First-principles data

1. Ta2Nb3CN4 [I4/mmm]: PET-OMat-S (machine-learned potential) E_form -0.88 eV atom⁻¹
2. ordered Sc0.6In0.4N [Immm]: LDA (remark: doubtful: it includes the strain energy of another functional's geometry) E_form -1.35 eV atom⁻¹
3. ScInN2 [Pmm2]: r2SCAN E_form -1.05 eV atom⁻¹
4. PdPtTe2 [C2/m]: PET-OMAD-S (machine-learned potential) E_form -0.27 eV atom⁻¹
5. ordered Zr0.5Ti0.5Si [Pmn21]: AM05 (remark: doubtful: it includes the strain energy of another functional's geometry) E_form -0.95 eV atom⁻¹
6. ordered Ga0.5Al0.5As0.75Sb0.25 [R3m]: PBEsol E_form -0.29 eV atom⁻¹
7. SnPbSi4Ge6 [P1]: revTPSS (remark: doubtful: it includes the strain energy of another functional's geometry) E_form 0.12 eV atom⁻¹
8. Nb2WCN2 [Amm2]: PBEsol (remark: doubtful: it includes the strain energy of another functional's geometry) E_form -1.05 eV atom⁻¹
9. ordered Sn1.5Si0.5GeC [P3m1]: PBEsol E_form 0.49 eV atom⁻¹
10. La2ScAlO6 [R-3]: MACE-MPA-0 (machine-learned potential) E_form -3.56 eV atom⁻¹
11. dibarium nitride (Ba2N) [R-3m]: MACE-MPA-0 (machine-learned potential) E_form -0.43 eV atom⁻¹
12. In2AlSb3 [Pm]: r2SCAN E_form -0.24 eV atom⁻¹